{"compound": "parallel bilayer of GaSe-type AlTe in AbbA BccB stacking", "system": "anion positions in capital letters, lowest atomic plane first", "method": "rev-vdW-DF2 with spin-orbit coupling", "remark": "not checked against measurements", "mean electrostatic potential at the upper layer's atoms minus the lower's [mV]": -28.7}